{"compound": "gas-phase ligand exchange Rh(C2H4)2Cp + AlH3 → RhH(C2H4)2 + AlH2Cp", "method": "transition-state theory with Eckart tunneling on ωB97M-V//ωB97X-D3(BJ)", "remark": "not checked against measurements", "log10 per-collision reaction probability (HPL, 100 °C)": -9.6, "log10 per-collision reaction probability (HPL, 200 °C)": -7.7, "log10 per-collision reaction probability (HPL, 300 °C)": -7.1, "log10 per-collision reaction probability (HPL, 400 °C)": -6.7}